First-principles data

- orthorhombic lithium hydrogen selenite(010) surface (space group P2₁2₁2₁), outermost layer O, subsurface O and LiH: r2SCAN surface energy 0.32 J/m²
- orthorhombic YCuS₂ (space group Pnma), Cu_Y: r²SCAN with HSE06 band edges (remark: further charges may be stable) unpaired electrons (charge -1) 1, unpaired electrons (charge -2) 0.00